At the r²SCAN+rVV10 level, a V_S carrying 2 extra H atoms near the amorphous Al2O3/single-layer MoS2 interface (1.5 Å into the monolayer MoS2 from interface 1) (remark: one site in one model; one charge is only metastable; the same calculation in HSE06 missed its lab check) shows a thermodynamic charge transition level ε(0/-1) relative to the valence band maximum of monolayer MoS2 of 1.89 eV.